Calculated properties

With r2SCAN+rVV10, we obtain for the reaction SiH2(NEt2)2 → SiH2(NEt2)* + NEt2* (dissociative adsorption) on bare α-quartz SiO2(0001), closed by siloxane bridges (1.44 nm² cell) (remark: the saddle may be that of another motion; so low a frequency is only rough) a lower bound for the imaginary frequency ν‡ at the saddle point of 34 1/cm.